amorphous WO3 surface (4.1 OH nm⁻²) representing the native oxide on W compared with the amorphous SiO2 surface (4.1 OH nm⁻²), initial uptake of HfI4 with no inhibitor, precursor partial pressure 10 Pa by transition-state theory on rev-vdW-DF2//r²SCAN+rVV10 (no better than guessing on published processes) (remark: this method missed its lab check on sticking probabilities; first steps on ideal surfaces, not a film's selectivity; one patch of a glass that a learned potential made; the reference surface relaxed to a lower form; the slab has a lower form; this approach missed its lab check on selectivity) -> lg of the uptake rate on surface-oxidised W relative to that on SiO2, at 150 °C -0.1, lg of the uptake rate on surface-oxidised W relative to that on SiO2, at 250 °C -0.7